* unsupported (011) nanosheet comprising 8 cationic layers of orthorhombic Pca21-HfO2, c-axis polarization, substitution of 2 F for one O on both sides of the slab (3 per side, cell area 37 Å²): one-shot HSE06 on r²SCAN+rVV10 orbitals and geometries (remark: not checked against measurements; the bare film is only metastable) change in ionisation energy from the bare film (from the bulk band edge, mean of both faces) 2.98 eV
* a free-standing (101) film of 6 cation layers cut from polar orthorhombic (Pca21) ZrO2, polar axis c, with 3 H2O taken up on each face and 1 × (H⁺ taken off on the positive face and H⁺ added on the negative face) per 37 Å² cell: HSE06 on r²SCAN+rVV10 geometries (remark: not checked against measurements; the bare film is only metastable; sensitive to the arrangement of H) change in ionisation energy from the bare film (from the bulk band edge, mean of both faces) -0.96 eV